compound & symmetry & system & experiment & functional & result \\
\hline
GeSe2 & #137 & - & GeSe2 (phase not stated): formation enthalpy -90 kJ/mol (298 K) & r²SCAN & heat of formation -0.3 eV per atom \\
Y3PdCu & #146 & interstitial H (H_i) & - & revTPSS & change in total cell magnetisation on addition of one hydrogen atom 0.00 μ_B \\